{"compound": "SrMgAg5(100)", "space_group": "I-4m2", "system": "3.6 Å film", "method": "DFT-r2SCAN", "avg. NN distance r_NN [Å]": 2.824, "distance between the top and bottom atomic planes of the slab [Å]": 2.740, "minimum nearest-neighbour distance [Å]": 2.724}
{"compound": "Ta4Mo3", "space_group": "C2/m", "system": "(100) surface, 5.1 Å film", "method": "DFT-r2SCAN", "avg. NN distance r_NN [Å]": 2.656, "distance between the top and bottom atomic planes of the slab [Å]": 3.880, "minimum nearest-neighbour distance [Å]": 2.610}
{"compound": "ScIBr", "space_group": "P2_1/m", "system": "2D slab, 4 layers", "method": "r2SCAN+D3(BJ)", "avg. NN distance r_NN [Å]": 2.783, "thickness between the outermost atoms [Å]": 24.37, "average spacing between neighboring layers [Å]": 6.891}
{"compound": "LaAgCu", "system": "(110) film, about 8 Å thick (on the ordered crystal's own axes), with Lu for the outermost La", "method": "DFT-PBEsol", "avg. NN distance r_NN [Å]": 2.633, "thickness between the outermost atoms [Å]": 6.095, "shortest interatomic distance between a substituted site and the remainder of the film [Å]": 2.725}
{"compound": "SrAu2AgZn2(11-20)", "space_group": "P-3m1", "system": "8.9 Å film", "method": "DFT-r2SCAN", "avg. NN distance r_NN [Å]": 2.722, "distance between the top and bottom atomic planes of the slab [Å]": 6.644, "minimum nearest-neighbour distance [Å]": 2.563}
{"compound": "In2GaTe3(110)", "space_group": "I4/mmm", "system": "12.1 Å film", "method": "DFT-r2SCAN", "avg. NN distance r_NN [Å]": 2.954, "distance between the top and bottom atomic planes of the slab [Å]": 9.823, "minimum nearest-neighbour distance [Å]": 2.791}
{"compound": "Mn (manganese metal)", "space_group": "Cmcm", "system": "(001) face, 13.1 Å film", "method": "DFT-r2SCAN", "remark": "doubtful", "avg. NN distance r_NN [Å]": 2.274, "distance between the top and bottom atomic planes of the slab [Å]": 11.30, "minimum nearest-neighbour distance [Å]": 2.244}
{"compound": "VCoAs", "system": "(110) slab, about 8 Å thick (on the ordered crystal's own axes), with Ir for the outermost Co", "method": "DFT-PBEsol", "avg. NN distance r_NN [Å]": 2.355, "thickness between the outermost atoms [Å]": 6.392, "shortest interatomic distance between a substituted site and the remainder of the film [Å]": 2.365}
{"compound": "Ba2SrZn", "system": "(110) film, about 8 Å thick, with La for the outermost Ba", "method": "DFT-PBEsol", "avg. NN distance r_NN [Å]": 3.227, "thickness between the outermost atoms [Å]": 5.663, "shortest interatomic distance between a substituted site and the remainder of the film [Å]": 3.053}
{"compound": "Ir2Co(100)", "space_group": "C2/m", "system": "14.0 Å film", "method": "DFT-r2SCAN", "avg. NN distance r_NN [Å]": 2.551, "distance between the top and bottom atomic planes of the slab [Å]": 12.75, "minimum nearest-neighbour distance [Å]": 2.508}
{"compound": "YHf2N3(11-20)", "space_group": "P-3m1", "system": "9.7 Å film", "method": "DFT-r2SCAN", "avg. NN distance r_NN [Å]": 2.200, "distance between the top and bottom atomic planes of the slab [Å]": 8.866, "minimum nearest-neighbour distance [Å]": 2.085}
{"compound": "CsCdAs", "system": "(100) slab, about 9 Å thick (on the ordered crystal's own axes), with Bi for the outermost As", "method": "DFT-PBEsol", "avg. NN distance r_NN [Å]": 3.043, "thickness between the outermost atoms [Å]": 7.679, "shortest interatomic distance between a substituted site and the remainder of the film [Å]": 2.804}
{"compound": "NbRhAl2(110)", "space_group": "P4/mmm", "system": "8.3 Å film", "method": "DFT-r2SCAN", "avg. NN distance r_NN [Å]": 2.587, "distance between the top and bottom atomic planes of the slab [Å]": 6.329, "minimum nearest-neighbour distance [Å]": 2.513}
{"compound": "NiCd3", "space_group": "Pm-3m", "system": "(111) surface, 4.7 Å film", "method": "DFT-r2SCAN", "avg. NN distance r_NN [Å]": 2.704, "distance between the top and bottom atomic planes of the slab [Å]": 2.702, "minimum nearest-neighbour distance [Å]": 2.704}
{"compound": "Ag7Cu2(100)", "space_group": "C2/m", "system": "17.3 Å film", "method": "DFT-r2SCAN", "avg. NN distance r_NN [Å]": 2.696, "distance between the top and bottom atomic planes of the slab [Å]": 16.08, "minimum nearest-neighbour distance [Å]": 2.471}
{"compound": "NaLiZnSe2(110)", "space_group": "C2/m", "system": "7.6 Å film", "method": "DFT-HSE06", "avg. NN distance r_NN [Å]": 2.454, "distance between the top and bottom atomic planes of the slab [Å]": 7.558, "minimum nearest-neighbour distance [Å]": 2.219}
{"compound": "CrAl2(001)", "space_group": "I4_1/amd", "system": "17.3 Å film", "method": "DFT-r2SCAN", "avg. NN distance r_NN [Å]": 2.696, "distance between the top and bottom atomic planes of the slab [Å]": 16.01, "minimum nearest-neighbour distance [Å]": 2.665}
{"compound": "TiCoNiZn", "space_group": "F-43m", "system": "(110) surface, 10.2 Å film", "method": "DFT-r2SCAN", "avg. NN distance r_NN [Å]": 2.432, "distance between the top and bottom atomic planes of the slab [Å]": 8.502, "minimum nearest-neighbour distance [Å]": 2.328}
{"compound": "HgZnO2(11-20)", "space_group": "R-3m", "system": "4.8 Å film", "method": "DFT-r2SCAN", "avg. NN distance r_NN [Å]": 1.942, "distance between the top and bottom atomic planes of the slab [Å]": 3.403, "minimum nearest-neighbour distance [Å]": 1.906}
{"compound": "PuPt(001)", "space_group": "Cmcm", "system": "17.0 Å film", "method": "DFT-PBEsol", "avg. NN distance r_NN [Å]": 2.841, "distance between the top and bottom atomic planes of the slab [Å]": 14.82, "minimum nearest-neighbour distance [Å]": 2.805}
{"compound": "NaOsOCl4", "space_group": "C2/m", "system": "2D slab, 2 layers", "method": "rev-vdW-DF2", "avg. NN distance r_NN [Å]": 2.299, "thickness between the outermost atoms [Å]": 9.134, "average spacing between neighboring layers [Å]": 5.820}
{"compound": "AuCuSn3(100)", "space_group": "P-1", "system": "7.7 Å film", "method": "DFT-PBEsol", "avg. NN distance r_NN [Å]": 2.628, "distance between the top and bottom atomic planes of the slab [Å]": 6.794, "minimum nearest-neighbour distance [Å]": 2.504}
{"compound": "NiSn(10-11)", "space_group": "P6/mmm", "system": "5.2 Å film", "method": "DFT-r2SCAN", "avg. NN distance r_NN [Å]": 2.510, "distance between the top and bottom atomic planes of the slab [Å]": 4.913, "minimum nearest-neighbour distance [Å]": 2.460}
{"compound": "CsBC2F8(010)", "space_group": "P2_1/m", "system": "3.8 Å film", "method": "DFT-HSE06", "avg. NN distance r_NN [Å]": 1.515, "distance between the top and bottom atomic planes of the slab [Å]": 2.291, "minimum nearest-neighbour distance [Å]": 1.351}